Calculated properties

Calculations on the etch step (*Si)2(*SiH)Si(OH) + H2O(g) → (*Si)(*SiH)Si(OH)2 + *SiH (H2O breaking the Si-Si back bond) on Si(100)-(2×1) with mixed OH/H termination, one OH and one H on every dimer, all OH on a common side of the row (1.18 nm² slab cell) with rev-vdW-DF2//r2SCAN+rVV10 (remark: not checked against measurements) yield a binding energy of the reactant on the surface before reaction (negative if bound) of -0.65 eV and a reaction energy with the separated reactants as the zero of energy of -0.50 eV.